Simulation summary

| crystal | space group | system | functional | remark | Q (V_Rh mechanism, equilibrium, Rh-rich, from the most stable site) [eV] | Q (V_Rh mechanism, equilibrium, Al-rich, from the most stable site) [eV] |
|---|---|---|---|---|---|---|
| RhAl | Pm-3m | dissolved Sc, rich limits set by the pure elements or spontaneous vacancies, ignoring other compounds | RPBE on r²SCAN geometries | the same calculation in r2SCAN missed its lab check; may not be converged with the cell's size; this route is in doubt | 8.60 | 3.84 |